Within PBE0-D3(BJ)/SMD//B3LYP-D4, aqueous-phase Si–N bond breaking by H₃PO₄ in silicon nitride modeled by the Si(NHSiH₃)₂(NH₂)-NHSiH₃ cluster (3 additional explicit water molecules, 1 M etchant, associative mechanism) (remark: this method missed its lab check) is found to have a ΔG of the reactant complex vs. separated reactants (25 °C) of -20.6 kJ mol⁻¹, a Gibbs energy of activation Δ‡G for TS1 measured from the isolated reactants (formation of the Si-O bond, 25 °C) of 17.7 kJ mol⁻¹, a free energy of intermediate 1 (adduct) at 25 °C with respect to the separated reactants of -22.5 kJ mol⁻¹, a G(TS2) − G(separated reactants) for H transfer at 25 °C of -25.2 kJ mol⁻¹, a Gibbs free energy change from the separated reactants to the second intermediate, an adduct, at 25 °C of -22.3 kJ mol⁻¹ and a Gibbs energy ΔG of the Si–N bond-breaking transition state TS3 at 25 °C referenced to infinitely separated reactants of -8.4 kJ mol⁻¹.
Within PBE0-D3(BJ)/SMD//B3LYP-D4, the attack of aqueous HF that severs the Zn–O bond of Zn(OH)(H₂O)₂–OGa(OH)₂(H₂O) (a molecular model of indium, gallium, zinc or tin oxides such as IGZO or ITO) (3 additional explicit waters, etchant concentration 1 mol/L, via initial coordination of the entering group to the metal) (remark: this method missed its lab check; includes the metal's uptake of water; the metal may hold too few waters; forms with a further bridge, which can be much lower, were left out) is found to have a ΔG of the reactant complex vs. separated reactants (25 °C) of -30.4 kJ mol⁻¹, a Gibbs energy of activation Δ‡G for TS1 measured from the isolated reactants (formation of the Zn-F bond, 25 °C) of -12.5 kJ mol⁻¹, a Gibbs free energy of the intermediate (bond intact, new non-water ligand on the metal) relative to the separated reactants at 25 °C of -35.3 kJ mol⁻¹, a ΔG_TS2 relative to the free reactants (Zn-O breaking, T = 25 °C) of -7.7 kJ mol⁻¹ and a relative Gibbs energy of the post-reaction complex (25 °C, separated reactants as zero) of -31.1 kJ mol⁻¹.
Within ωB97M-V/C-PCM//B3LYP-D4, cleavage by HF in water of the Si–N bond of a corner Si(OH)-NH unit in the silicon nitride cage cluster Si₄(NH)₆ with its remaining corners capped by H (3 additional explicit water molecules, 1 M etchant, associative mechanism) (remark: this method missed its lab check) is found to have a ΔG of the reactant complex vs. separated reactants (25 °C) of 3.0 kJ mol⁻¹, a Gibbs energy of activation Δ‡G for TS1 measured from the isolated reactants (formation of the Si-F bond, 25 °C) of 23.0 kJ mol⁻¹, a Gibbs free energy change for forming the intermediate adduct from the separated reactants at 25 °C of -27.9 kJ mol⁻¹, a ΔG_TS2 relative to the free reactants (Si-N breaking, T = 25 °C) of -32.7 kJ mol⁻¹ and a relative Gibbs energy of the post-reaction complex (25 °C, separated reactants as zero) of -109.3 kJ mol⁻¹.
Within r2SCAN-D4/SMD//B3LYP-D4, aqueous Si-O scission with H₂PO₄⁻ as the etching species (Si(OSiH₃)F₂-OSiH₃ cluster for SiO₂) (3 additional explicit water molecules, 1 M etchant, associative mechanism) (remark: this method missed its lab check) is found to have a ΔG of the reactant complex vs. separated reactants (25 °C) of 21.9 kJ mol⁻¹, a free energy of intermediate 1 (adduct) at 25 °C with respect to the separated reactants of -0.7 kJ mol⁻¹, a Gibbs energy of the Si–O bond-forming transition state (TS2) at 25 °C measured from the reactants at infinite separation of 29.7 kJ mol⁻¹, a Gibbs free energy change from the separated reactants to the second intermediate, an adduct, at 25 °C of 13.6 kJ mol⁻¹, a Gibbs free energy of the third intermediate (adduct) relative to the separated reactants at 25 °C of 30.4 kJ mol⁻¹ and a Gibbs free energy change from the separated reactants to the fourth intermediate (an adduct) at 25 °C of 28.4 kJ mol⁻¹.